Computed values

Crystal  Space group  Theory  Result
LaFeGa6  P4/mmm  r2SCAN meta-GGA  n(Ga 4s) per atom summed over filled states 1.0; mean energy of the filled gallium 4s states measured from the Fermi level -6.90 eV; n(Ga 4p) per atom summed over filled states 2.1; mean energy of the filled gallium 4p states measured from the Fermi level -3.66 eV
RuSn  Pm-3m  r2SCAN meta-GGA  n(Ru 4d) per atom summed over filled states 7.7; mean energy of the filled ruthenium 4d states measured from the Fermi level -2.74 eV; n(Sn 5s) per atom summed over filled states 1.2; mean energy of the filled tin 5s states measured from the Fermi level -8.99 eV; n(Sn 5p) per atom summed over filled states 2.4; mean energy of the filled tin 5p states measured from the Fermi level -4.93 eV
BaZnAs  C2/m  r²SCAN+rVV10  n(As 4p) per atom summed over filled states 4.8; mean energy of the filled arsenic 4p states measured from the Fermi level -2.34 eV
LiNiGaF6  P42nm  r²SCAN+U  n(F 2p) per atom summed over filled states 5.6; centroid of the occupied F 2p PDOS (E_VBM = 0) -2.76 eV
La5TaN6  C2/m  r2SCAN meta-GGA  n(N 2p) per atom summed over filled states 4.0; mean energy of the filled nitrogen 2p states measured from the Fermi level -3.15 eV
Ba2Pd12Sn7  P-3  r2SCAN meta-GGA  n(Sn 5p) per atom summed over filled states 2.7; mean energy of the filled tin 5p states measured from the Fermi level -3.17 eV
La3Co2Ga9  Immm  r2SCAN meta-GGA  n(La 5d) per atom summed over filled states 2.3; mean energy of the filled lanthanum 5d states measured from the Fermi level -2.58 eV; n(La 4f) per atom summed over filled states 0.2; mean energy of the filled lanthanum 4f states measured from the Fermi level -1.61 eV; n(Co 3d) per atom summed over filled states 7.8; mean energy of the filled cobalt 3d states measured from the Fermi level -1.94 eV
ZrVB4  P6/mmm  r2SCAN meta-GGA  n(Zr 4d) per atom summed over filled states 3.0; mean energy of the filled zirconium 4d states measured from the Fermi level -3.98 eV; n(V 3d) per atom summed over filled states 3.9; mean energy of the filled vanadium 3d states measured from the Fermi level -3.34 eV; n(B 2p) per atom summed over filled states 2.5; mean energy of the filled boron 2p states measured from the Fermi level -5.62 eV
Rb6Ti2O7  P21/c  r2SCAN meta-GGA  n(Rb 4p) per atom summed over filled states 6.0; centroid of the occupied Rb 4p PDOS (E_VBM = 0) -9.74 eV; n(Ti 3d) per atom summed over filled states 2.2; centroid of the occupied Ti 3d PDOS (E_VBM = 0) -1.80 eV; n(O 2p) per atom summed over filled states 5.1; centroid of the occupied O 2p PDOS (E_VBM = 0) -1.15 eV
H2Se (dihydrogen selenide)  Pbcm  r²SCAN+rVV10  n(H 1s) per atom summed over filled states 0.7; centroid of the occupied H 1s PDOS (E_VBM = 0) -4.54 eV; n(Se 4p) per atom summed over filled states 4.4; centroid of the occupied Se 4p PDOS (E_VBM = 0) -2.36 eV
Sc6GeTe3S2  C2/m  r2SCAN meta-GGA  n(Sc 3d) per atom summed over filled states 1.9; mean energy of the filled scandium 3d states measured from the Fermi level -2.85 eV; n(Ge 4s) per atom summed over filled states 1.4; mean energy of the filled germanium 4s states measured from the Fermi level -8.99 eV; n(Ge 4p) per atom summed over filled states 3.4; mean energy of the filled germanium 4p states measured from the Fermi level -2.39 eV
Y3Ag2Ga  P-3m1  r2SCAN meta-GGA  n(Y 4d) per atom summed over filled states 2.1; mean energy of the filled yttrium 4d states measured from the Fermi level -2.09 eV; n(Ag 4d) per atom summed over filled states 9.7; mean energy of the filled silver 4d states measured from the Fermi level -5.33 eV; n(Ga 4s) per atom summed over filled states 1.2; mean energy of the filled gallium 4s states measured from the Fermi level -6.37 eV
C7H6N2S2  P21/c  r²SCAN+rVV10  n(C 2p) per atom summed over filled states 2.7; centroid of the occupied C 2p PDOS (E_VBM = 0) -5.22 eV; n(H 1s) per atom summed over filled states 0.6; centroid of the occupied H 1s PDOS (E_VBM = 0) -6.46 eV; n(N 2p) per atom summed over filled states 3.5; centroid of the occupied N 2p PDOS (E_VBM = 0) -6.10 eV
IrPTe  P213  r2SCAN meta-GGA  n(Te 5p) per atom summed over filled states 3.9; centroid of the occupied Te 5p PDOS (E_VBM = 0) -3.94 eV
C16H16Br2O4S2  C2/c  r²SCAN+rVV10  n(S 3p) per atom summed over filled states 3.7; centroid of the occupied S 3p PDOS (E_VBM = 0) -3.48 eV; n(Br 4p) per atom summed over filled states 5.0; centroid of the occupied Br 4p PDOS (E_VBM = 0) -2.73 eV
RbMnCr2O8  P-1  r²SCAN+U  n(O 2p) per atom summed over filled states 4.7; centroid of the occupied O 2p PDOS (E_VBM = 0) -2.95 eV
Ba2FeSe3  Pnma  r²SCAN+rVV10  n(Ba 5p) per atom summed over filled states 6.0; centroid of the occupied Ba 5p PDOS (E_VBM = 0) -13.29 eV; n(Fe 3d) per atom summed over filled states 6.4; centroid of the occupied Fe 3d PDOS (E_VBM = 0) -3.23 eV; n(Se 4p) per atom summed over filled states 5.3; centroid of the occupied Se 4p PDOS (E_VBM = 0) -2.72 eV
Sr2MgP2  Cmc21  r²SCAN+rVV10  n(P 3p) per atom summed over filled states 5.0; centroid of the occupied P 3p PDOS (E_VBM = 0) -1.35 eV
Cs2US2F2  C2/m  r²SCAN+rVV10  n(S 3p) per atom summed over filled states 4.8; centroid of the occupied S 3p PDOS (E_VBM = 0) -2.36 eV; n(F 2p) per atom summed over filled states 5.5; centroid of the occupied F 2p PDOS (E_VBM = 0) -5.89 eV
Y2ScZrN4  P2/m  r2SCAN meta-GGA  n(Y 4d) per atom summed over filled states 1.6; mean energy of the filled yttrium 4d states measured from the Fermi level -3.82 eV; n(Sc 3d) per atom summed over filled states 1.4; mean energy of the filled scandium 3d states measured from the Fermi level -3.69 eV; n(Zr 4d) per atom summed over filled states 2.2; mean energy of the filled zirconium 4d states measured from the Fermi level -4.16 eV
AgHg2AlTe4  I-42m  r²SCAN+rVV10  n(Ag 4d) per atom summed over filled states 9.9; centroid of the occupied Ag 4d PDOS (E_VBM = 0) -3.70 eV; n(Hg 5d) per atom summed over filled states 10; centroid of the occupied Hg 5d PDOS (E_VBM = 0) -6.94 eV; n(Al 3p) per atom summed over filled states 1.8; n(Te 5s) per atom summed over filled states 1.8
Fr3Cl2F  P-3m1  r²SCAN+rVV10  n(Cl 3p) per atom summed over filled states 5.8; centroid of the occupied Cl 3p PDOS (E_VBM = 0) -0.30 eV; n(F 2p) per atom summed over filled states 5.8; centroid of the occupied F 2p PDOS (E_VBM = 0) -0.78 eV
La2TiPt3Ga4  P-4m2  r2SCAN meta-GGA  n(Pt 5d) per atom summed over filled states 8.9; mean energy of the filled platinum 5d states measured from the Fermi level -3.58 eV; n(Ga 4s) per atom summed over filled states 1.2; mean energy of the filled gallium 4s states measured from the Fermi level -6.61 eV; n(Ga 4p) per atom summed over filled states 2.2; mean energy of the filled gallium 4p states measured from the Fermi level -2.82 eV
C9H19B10N  P-1  r²SCAN+rVV10  n(C 2p) per atom summed over filled states 2.8; centroid of the occupied C 2p PDOS (E_VBM = 0) -4.49 eV; n(H 1s) per atom summed over filled states 0.8; centroid of the occupied H 1s PDOS (E_VBM = 0) -4.08 eV; n(B 2p) per atom summed over filled states 2.2; centroid of the occupied B 2p PDOS (E_VBM = 0) -3.53 eV
ordered NbIrSn0.5Ge0.5  Pm  r2SCAN meta-GGA  n(Sn 5p) per atom summed over filled states 2.9; centroid of the occupied Sn 5p PDOS (E_VBM = 0) -2.96 eV; n(Ge 4s) per atom summed over filled states 1.4; centroid of the occupied Ge 4s PDOS (E_VBM = 0) -8.82 eV; n(Ge 4p) per atom summed over filled states 3.0; centroid of the occupied Ge 4p PDOS (E_VBM = 0) -3.03 eV
MgCu4Al  F-43m  r2SCAN meta-GGA  n(Cu 3d) per atom summed over filled states 9.8; mean energy of the filled copper 3d states measured from the Fermi level -3.15 eV; n(Al 3p) per atom summed over filled states 3.0; mean energy of the filled aluminum 3p states measured from the Fermi level -3.27 eV
CeUVO6  P-31c  r²SCAN+U  n(U 5f) per atom summed over filled states 2.4; centroid of the occupied U 5f PDOS (E_VBM = 0) -4.07 eV; n(V 3d) per atom summed over filled states 3.1; centroid of the occupied V 3d PDOS (E_VBM = 0) -3.04 eV; n(O 2p) per atom summed over filled states 4.7; centroid of the occupied O 2p PDOS (E_VBM = 0) -4.48 eV
Tl3CeBr7  Cm  r²SCAN+rVV10  n(Br 4p) per atom summed over filled states 5.3; centroid of the occupied Br 4p PDOS (E_VBM = 0) -1.63 eV
La4Co3MnO12  P-1  r²SCAN+U  n(La 5d) per atom summed over filled states 1.1; centroid of the occupied La 5d PDOS (E_VBM = 0) -3.52 eV; n(La 4f) per atom summed over filled states 0.2; centroid of the occupied La 4f PDOS (E_VBM = 0) -2.57 eV; n(Co 3d) per atom summed over filled states 7.0; centroid of the occupied Co 3d PDOS (E_VBM = 0) -3.43 eV
PbCo2V2O8  I41cd  r²SCAN+U  n(Pb 6s) per atom summed over filled states 1.8; centroid of the occupied Pb 6s PDOS (E_VBM = 0) -5.65 eV; n(Pb 6p) per atom summed over filled states 0.8; centroid of the occupied Pb 6p PDOS (E_VBM = 0) -3.63 eV; n(Co 3d) per atom summed over filled states 7.1; centroid of the occupied Co 3d PDOS (E_VBM = 0) -2.59 eV
Th3Ni2B2C3  I4/mmm  r2SCAN meta-GGA  n(C 2p) per atom summed over filled states 3.1; mean energy of the filled carbon 2p states measured from the Fermi level -2.48 eV
KAgBiCl6  C2  r²SCAN+rVV10  n(Bi 6p) per atom summed over filled states 1.8; n(Cl 3p) per atom summed over filled states 5.5; centroid of the occupied Cl 3p PDOS (E_VBM = 0) -1.86 eV